Computed values

According to MACE-MPA-0 (machine-learned potential), AuZn₃ (space group Pm-3m) has a shear modulus (Hill average) of 19.59 GPa, a Young's modulus (Hill average) of 54.90 GPa, an elastic constant C11 of 121.9 GPa, an elastic constant C12 of 77.66 GPa, an elastic constant C44 of 18.07 GPa and a Poisson's ratio (Hill average) of 0.401.
According to DFT (PBEsol), Fe₃SO₆ (space group R3) (at 10 gigapascals) has a calculated band gap of 0.00 eV.
At the DFT-LDA level, LiSr₂CoN₂ (space group P4₂/mnm) (ferromagnetic order) shows a net magnetic moment of 0.33 μB/atom.
According to DFT (PBE), HfNbN₂ (space group P-6m2) (+1% [11-20] uniaxial strain) has a volume of 11.3 Å³/atom.
At the DFT (PBE) level, PbNb₂O₆ (space group R3) (+1.5% (0001) biaxial strain, out-of-plane dimension fixed) shows a mean electron effective mass of 4.02 m_e.
At the DFT (PBE) level, Co₈Pt₄Ge₅ (space group I4/m) shows a net magnetic moment of 0.32 μB/atom.
At the DFT (PBEsol) level, Zn4Te3S (space group Cm) (+3% uniaxial strain along [010]) shows a hole mass (harmonic mean over directions) of 0.228 m_e, an energy relative to the unstrained cell of 4.466 meV/atom and a uniaxial stress, positive in tension of 1.885 GPa.
According to DFT (PBEsol), NaCl-type YP (remark: without LO-TO splitting) has a highest zone-center phonon frequency of 257 cm-1.